First-principles data

At the r2SCAN level, V_{N}–O_{N} in w-aluminum nitride (q = -2) (remark: such values missed their lab check, which had only other elements) shows an initial-state Al 2p BE shift vs. pristine bulk (one atom, 1.1 Å from defect center) of -1.73 eV, an initial-state Al 2p BE shift vs. pristine bulk (one atom, 1.7 Å from defect center) of -0.53 eV, an initial-state Al 2p core-level binding-energy shift relative to the perfect crystal, averaged over 2 atoms 2.4 Å from the defect center of -1.39 eV, an initial-state Al 2p core-level binding-energy shift relative to the perfect crystal, averaged over 2 atoms 2.9 Å from the defect center of -0.40 eV, an initial-state Al 2p BE shift vs. pristine bulk (one atom, 3.4 Å from defect center) of -1.40 eV and an initial-state Al 2p BE shift vs. pristine bulk (one atom, 4.2 Å from defect center) of -0.60 eV. According to r2SCAN, C_{O}–C_{O} in α-alumina (q = -2) (remark: such values missed their lab check, which had only other elements) has an initial-state Al 2p BE shift vs. pristine bulk (one atom, 1.6 Å from defect center) of -2.51 eV, an initial-state Al 2p BE shift vs. pristine bulk (one atom, 2.2 Å from defect center) of -1.81 eV, an initial-state Al 2p core-level binding-energy shift relative to the perfect crystal (single atom 2.3 Å from the defect center, lower value of the 2 inequivalent sites at that distance) of -1.78 eV, an initial-state Al 2p core-level shift (CLS, binding-energy scale) from pristine bulk for one atom in the shell 2.3 Å from the defect center, higher in value of the shell's 2 site classes of -1.69 eV, an initial-state Al 2p BE shift vs. pristine bulk (one atom, 2.4 Å from defect center) of -1.50 eV and an initial-state Al 2p BE shift vs. pristine bulk (one atom, 2.6 Å from defect center) of -1.45 eV.